DFT-PBEsol gives WMo2 in P-3m1, no. 164 a resistivity from phonons at 300 K (in the basal plane) of 5.443 μΩ cm, a resistivity from phonons at 300 K (along c) of 5.223 μΩ cm, an electron-phonon coupling constant λ of 0.365 and an electrons' mean free path at 300 K of 13.85 nm.